Calculated properties

compound; case; functional; remark; result
a free-standing (111) film of 4 cation layers cut from polar orthorhombic (Pca21) Hf0.5Zr0.5O2; polar axis c, Hf and Zr in alternate planes, with 1 × (OH⁻ added on the positive face and H⁺ added on the negative face) per 45 Å² cell; r2SCAN+rVV10; not checked against measurements; "avg. OH–cation bond length (CN 2, positive polar face) 2.26 Å; average Bader charge qB of OH bridging 2 cations on the positively polarised face -0.69 e"
freestanding HfO2 membrane with (111) faces and 2 cation layers, derived from the polar oIII polymorph (Pca2_1); polar axis [001], H2O-covered surfaces (4 H2O/45 Å² each); r2SCAN+rVV10; not checked against measurements; "avg. OH–cation bond length (CN 2, positive polar face) 2.18 Å; average Bader charge qB of OH bridging 2 cations on the positively polarised face -0.70 e; avg. OH–cation bond length (CN 3, positive polar face) 2.29 Å; average Bader charge qB of OH bridging 3 cations on the positively polarised face -0.70 e; average bond length of H2O coordinated to 1 cation on the positively polarized surface 2.38 Å; Bader charge averaged over H2O species bonded to 1 cation at the surface with positive bound charge -0.01 e"
a free-standing (111) film of 5 cation layers cut from polar orthorhombic (Pca21) ZrO2; polar axis c, at -1.5% biaxial strain, with 1 × (OH⁻ added on the positive face and H⁺ added on the negative face) per 44 Å² cell; r2SCAN+rVV10; not checked against measurements; "average cation–OH bond length for 2-fold coordinated OH on the negative polar surface 2.20 Å; average net Bader charge of 2-fold cation-coordinated OH at the negative polar surface -0.71 e"